Computed values

A scandium-for-hafnium substitution paired with a vacancy on the oxygen sublattice in monoclinic HfO2 (on the O site with 4 Hf neighbours at a mean 2.20 Å, net spin 0 μB at charge -1 and 1 μB at charge -2) was studied in DD-r2SCAN (remark: the pair isn't bound at some charges; the host also self-traps holes; such values missed their lab check), where its emission width at 0 K (hole capture at charge -2) equals 0.47 eV.
Within RPBE//rev-vdW-DF2, the surface reaction SiH2Cl2* → SiH2Cl* + Cl* on the silicon-terminated (111) face of C54-phase TiSi2 at an initial CH3CH(CH3)O coverage of 4.4 per nm² (1.36 nm² cell) (remark: the layer has a lower arrangement that the search missed; the surface itself rearranges; counts from the reactant's rearranged layer; the top may be too high, as its layer is in a higher form than the reactant's; the search may have missed a lower arrangement of the layer; getting through the layer probably has a higher barrier) is found to have an energy of the transition state relative to the gas-phase reactant of 2.46 eV.
A Cl atom (in ClHOSb; bonded to Sb) of the adsorbed product of the step O-SbCl2* + H2O → O-SbCl(OH)* + HCl (earlier: SbCl3 binds at O-H and loses Cl as HCl) on α-cristobalite SiO2(101) with 4.9 single silanols per nm² (coverage 0.61 per nm²) was studied in PBEsol ΔSCF on r2SCAN+rVV10 geometries (remark: its lab check passed, but had no case like this; the product may have lower forms; less sure, as electrons probably drifted into a level that the hole pulls down), where its core-level Cl 2p3/2 binding energy (from the vacuum level of the adsorbate-free surface, calibrated to one measured line) equals 204.99 eV.
Within rev-vdW-DF2, COOH* → CO2* + H* on Rh(100) (remark: this method missed its lab check) is found to have an activation barrier from the adsorbed reactant of 1.04 eV.
Within r2SCAN, an In atom (bonded to 6 O; to 5 O without the defect; 2.75 Å from the defect) at interstitial H (charge +1; as a hydroxyl; nearest metals Ga at 2.4 Å, In at 2.6 Å, In at 2.8 Å, In at 2.9 Å and Zn at 3.2 Å) in amorphous In-Ga-Zn oxide (In:Ga:Zn = 10:1:1) (remark: such values missed their lab check, which had only other elements; a learned potential made the glass; includes a lasting rearrangement of the glass) is found to have a quadrupole coupling C_Q of ¹¹⁵In of -239 MHz and a field-gradient asymmetry η of 0.64.
Within r2SCAN + Landauer transport, tungsten at a Σ3 (112)[1-10] symmetrical tilt grain boundary in face-centered cubic iridium (substituting for Ir, 5.52 solute atoms per nm²) (remark: this method missed its lab check on pure metals' clean boundaries; the solute hardly binds there; the solute's site lies off the boundary plane; may not be converged) is found to have a specific resistance added to the clean boundary's of 0.229 fΩ m², a specific resistance of 0.804 fΩ m², a mean electron reflection probability of 61.6 % and a Landauer conductance per area of 0.7667 ×10¹⁵ S/m².
An O atom (bonded to 1 In, 1 Ga and 1 Zn; 2.54 Å from the defect) at interstitial H (charge +1; as a hydroxyl; nearest metals Ga at 2.2 Å, Zn at 2.4 Å, Zn at 2.4 Å, Zn at 2.5 Å and In at 2.7 Å) in a-InGaZnO4 model prepared by cooling at 3 K/ps was studied in LAK on r2SCAN geometries (remark: such values missed their lab check; a learned potential made the glass), where its quadrupole coupling C_Q of ¹⁷O equals 4.13 MHz.
Within r2SCAN+rVV10 on rev-vdW-DF2 geometries, an ordered monolayer of the silanetriol C11H27NO3Si (O-H* + R-Si(OH)3 → O-Si(OH)2R* + H2O, R = 11-aminoundecyl) on fully OH-capped 4H-SiC(0001) surface, one OH per topmost Si (4.88 molecules per nm², 2 per cell) (remark: this kind of calculation missed its lab check; on the hexagonally stacked one of this polytype's two terraces; such changes were mostly too negative; the silanes aren't cross-linked; the uncoated slab has two close forms, which differ in work function) is found to have a change in work function on coating (the step in the vacuum level, with no band bending) of 0.44 eV.
Within RPBE, diffusion of the pair of substitutional Sn and a vacancy on Cu sites along the (112)[1-10] symmetric tilt grain boundary in θ-CuAl2 (remark: not checked against measurements; the defect's lowest form includes an antisite, and might come apart; a path might leave an antisite behind; a lower path may exist) is found to have a migration barrier (along [1-10]) of 1.90 eV, a migration barrier (along [11-1]) of 1.90 eV, a migration barrier in the easiest direction minus the bulk's of 0.73 eV and a migration barrier in the easiest direction minus the bulk's, plus the segregation energy of 0.13 eV.
Within ωB97X-D3(BJ), gaseous Pt(CO)2(NCMe)⁺ (doublet, rearranged, cation of: (acetonitrile)dicarbonylplatinum) is found to have a zero-point energy of 1.718 eV.
Within ωB97M-V//ωB97X-D3(BJ), the gas-phase ligand exchange Ti(CH3)Cl3 + Al(N(CH3)2)3 → Ti(N(CH3)2)Cl3 + Al(N(CH3)2)2(CH3) (remark: not checked against measurements) is found to have a reaction enthalpy at 298 K of -42.0 kJ/mol, a Gibbs energy of reaction at 100 °C and 1 bar of -50.8 kJ/mol, a Gibbs energy of reaction at 200 °C and 1 bar of -52.5 kJ/mol, a Gibbs energy of reaction at 300 °C and 1 bar of -54.2 kJ/mol and a Gibbs energy of reaction at 400 °C and 1 bar of -55.8 kJ/mol.
Within r2SCAN, a sulfur-for-arsenic substitution paired with a vacancy on the gallium sublattice in AsGa (in its lowest form at each charge) is found to have a transition level above valence band (-1/-2) of 0.34 eV, a pressure coefficient of the transition level's height above the valence band (-1/-2) of -2 meV/GPa and a pressure coefficient of the transition level's depth below the conduction band (-1/-2) of 113 meV/GPa.
Within r2SCAN-D4/SMD//B3LYP-D4, the aqueous Ge–Si oxidation reaction between H2O2 and the GeH2(SiH3)–SiH3 molecular cluster model of SiGe (6 further explicit waters, etchant at 1 mol/L, multistep oxidation) (remark: this method missed its lab check; the change with temperature is unreliable; a lower path may exist; ωB97M-V's barriers for Ge and SiGe are far above those from measured etch rates) is found to have a log10 of the Eyring rate per bond in s⁻¹ (80 °C, 1 mol/L of etchant) of -4.0.
Within RPBE//r2SCAN+rVV10, the reaction Ga(CH3)3(g) + H* → Ga(CH3)2* + CH4(g) (exchange with a surface group; the molecule's C atom bonds to the surface group's H atom, and the rest of the molecule stays on the surface) at a surface N adatom on H-covered GaN(0001)-2×2 with N adatoms (1.05 nm² cell) (remark: not checked against measurements) is found to have an adsorption energy before reaction (negative if bound) of 0.48 eV.
Within r2SCAN-D4/SMD//B3LYP-D4, the aqueous cleavage of the Si-O bond of Si(OH)2F-OSiH3 (a cluster model of SiO2) by OH⁻ (6 further explicit waters, etchant at 1 mol/L, an alternative to the lowest path found, associative path) (remark: this method missed its lab check) is found to have a Gibbs energy barrier at 25 °C (largest rise from the reactants or any minimum reached first) of 53.6 kJ/mol.
Within r2SCAN+rVV10, a bilayer of H-MoSeTe (Se-Mo-Te from the bottom) on H-MoSeTe (Te-Mo-Se from the bottom) sliding from AbA BcB to AbA CaC stacking (sites lettered from the bottom, anions in capitals) (remark: not checked against measurements) is found to have a sliding barrier per area of 1.805 meV/Å², a peak interlayer shear stress of 461 MPa, a 2D elastic constant C11 of one layer of 104.8 N/m and a 2D elastic constant C12 of one layer of 23.0 N/m.
Within HISS, a Si vacancy near the SiO2/Si0.75Ge0.25(110) interface (Si0.75Ge0.25 strained to Si) (0.8 Å into the Si0.75Ge0.25 from interface 1, at a site bonded to 1 O + 3 Si, Fermi level at the VBM of Si0.75Ge0.25, against Si) (remark: one site in one model; includes a wider rearrangement of the stack; not converged with the cell's size; not checked against measurements) is found to have a formation energy (charge +2) of 2.66 eV.
the reaction MoBr* → Mo* + Br* on Mo/Si-terminated tetragonal MoSi2(110) was studied in harmonic transition-state theory on optB88-vdW//rev-vdW-DF2 (remark: the same calculation in rev-vdW-DF2 missed its lab check on barriers; the saddle has no imaginary mode on a rigid slab), where its log10 of the forward rate constant in s⁻¹ (200 °C) equals 3.8, its log10 of the forward rate constant in s⁻¹ (300 °C) equals 5.3, its log10 of the forward rate constant in s⁻¹ (400 °C) equals 6.4 and its log10 of the backward rate constant in s⁻¹ (300 °C, per site at unit coverages) equals 10.7.
Within transition-state theory on r2SCAN+rVV10, the reaction Ge-Ge + HCl → Ge-Cl + H-Ge of one molecule with one Ge-Ge bond in glassy GeSe (at one 2.52 Å bond picked as typical, with the attacked Ge bonded to 4 Ge, and the leaving Ge to 2 Se and 2 Ge at angles of 85°, 114° and 120° to the bond) (remark: not checked against measurements; a learned potential made the glass; other bonds change too; no tunnelling or back reaction) is found to have a log10 of the prefactor in s⁻¹ (including the zero-point term, 900 °C) of 13.6.
gaseous TaF5(NHMe2) (name: (dimethylamine)pentafluorotantalum) was studied in binary-encounter-Bethe (BEB) theory on G0W0 levels//ωB97X-D3(BJ) (remark: not checked against measurements), where its total electron-impact ionization cross section at 200 eV equals 15.4 Å², its total electron-impact ionization cross section at 500 eV equals 9.84 Å² and its total electron-impact ionization cross section at 1000 eV equals 6.18 Å².
An yttrium-for-gallium substitution in luzonite Ga0.75Al0.25As [P-43m] (an ordered alloy) was studied in r2SCAN with HSE06 band edges, where its only stable charge equals 0.00 e.
Within r2SCAN+rVV10, Pca2₁ HfO2 with Al on 6.25% and Mo on 3.12% of the cation sites (stress-free, one quasi-random Hf29Al2MoO64 cell, uniform polarization reversal through the tetragonal structure) (remark: the tetragonal structure is distorted) is found to have a volume per cation site (at the transition state) of 33.20 Å³ and a calculated band gap (at the transition state) of 2.4 eV.
A selenium substitutional paired with an oxygen interstitial in Si (in its lowest form at each charge) was studied in HSE06, where its relaxation volume (charge +1, Fermi level at the valence band top) equals 16.5 Å³, its relaxation volume (charge +1, Fermi level at the conduction band bottom) equals 13.6 Å³, its slope of the formation energy with tensile biaxial strain in the (001) plane (charge +1, Fermi level at the valence band top, minimum over orientations) equals -137 meV/%, its slope of the formation energy with tensile biaxial strain in the (001) plane (charge +1, Fermi level at the valence band top, maximum over orientations) equals -107 meV/%, its slope of the formation energy with tensile strain under uniaxial stress along [110] (charge +1, Fermi level at the valence band top, minimum over orientations) equals -111 meV/% and its slope of the formation energy with tensile strain under uniaxial stress along [110] (charge +1, Fermi level at the valence band top, maximum over orientations) equals -17 meV/%.
Sc on Ge's site in rutile GeO2 [P42/mnm] (charge 0, spin 1/2, about Cs symmetry, nucleus: Sc with 6 O at 1.96 to 2.16 Å, part of the defect, 2.16 Å from the atom with the most spin) was studied in PBEsol on HSE06 geometries (remark: transition-metal guests' couplings missed their lab check), where its isotropic ⁴⁵Sc hyperfine coupling a equals -5.81 MHz and its axial ⁴⁵Sc hyperfine coupling b (A∥ = a + 2b) equals 0.11 MHz.
Within CCSD(T)//ωB97X-D3(BJ), the gas-phase electron–TaCl4Br collision process yielding the TaCl4⁺ fragment ion, a neutral Br atom and 2 free electrons (remark: not checked against measurements) is found to have a thermochemical threshold energy at 0 K of 10.05 eV.
Within RPBE//rev-vdW-DF2, SiH3CH3 adsorbed on Si-terminated IrSi(011) (axes b < a < c) precovered with 8.9 Cl per nm² (1.57 nm² cell) (remark: the same calculation in rev-vdW-DF2 missed its lab check on clean surfaces) is found to have an adsorption energy (negative if bound) of 0.14 eV.
Within HSE06 on r2SCAN geometries, the recoil ejection of O from the surface of fluorinated bixbyite In2O3(111), with 10.1 F per nm² (kick along the outward normal to the O atom, which has 4 O-In bonds to the surface and lies 2.36 Å below the highest atom, 1.78 nm² cell at 0 K) (remark: not checked against measurements) is found to have a frozen-atom removal energy (to take neutral O far away with every atom frozen) of 6.58 eV.
the gas-phase ligand exchange SiH2F2 + AlH3 → SiH3F + AlH2F was studied in r2SCAN-D4//ωB97X-D3(BJ) (remark: not checked against measurements), where its activation enthalpy at 298 K (from separated reactants, singlet path) equals -23.2 kJ/mol.
Within r2SCAN, an O atom (bonded to 2 In and 1 Zn; 2.67 Å from the defect) at interstitial H (charge +1; as a hydroxyl; nearest metals Zn at 2.4 Å, In at 2.5 Å, Zn at 2.7 Å, In at 2.7 Å and Ga at 3.0 Å) in amorphous phase of In-Ga-Zn-O with 2:1:3 cation stoichiometry (remark: such values missed their lab check; a learned potential made the glass; includes a lasting rearrangement of the glass) is found to have a quadrupole coupling C_Q of ¹⁷O of 4.91 MHz and a field-gradient asymmetry η of 0.59.
Within rev-vdW-DF2, dissociation of adsorbed Ni(CH2CHCH2)2 into adsorbed Ni(CH2CHCH2)(CH2CCH2) and an adsorbed H atom on Ni-terminated δ-Ni2Si(100) (axes b < a < c) (remark: this method puts whole depositions too far uphill) is found to have a reaction energy (each species adsorbed separately) of 0.39 eV.
Within LDA on r2SCAN+rVV10 geometries, a free-standing (100) film of 6 cation layers cut from β (C2/m) Ga2O3 (indexed on a 12.2 × 3.0 × 5.8 Å cell, 2×1 cell, bare, doped with 1 In for Ga per 35 Å² cell, dopants in the second cation layer) (remark: not checked against measurements) is found to have a solution energy (taking up bixbyite In2O3 and giving off β-Ga2O3) of 0.257 eV per In and a change on doping in the vacuum-level step (face near the dopants minus far face) of -0.14 eV.
Within PBEsol ΔSCF on r2SCAN+rVV10 geometries, an O atom (in C4H10AlO; bonded to C and Al, and to La of the surface; accepting 2 H bonds from O) of the adsorbed product of the step O-H* + AlMe2(OiPr) → O-AlMe(OiPr)* + CH4 on hydroxylated hexagonal La2O3(0001), with 10.0 OH per nm² (coverage 0.83 per nm²) (remark: not checked against measurements; one of several forms of this termination; the surface is metastable, as it has a lower form; the product may have lower forms; a little less sure, as it converged slowly) is found to have a core-level O 1s binding-energy shift (relative to O bonded to C and Al in gaseous AlMe2(OiPr)) of -1.80 eV.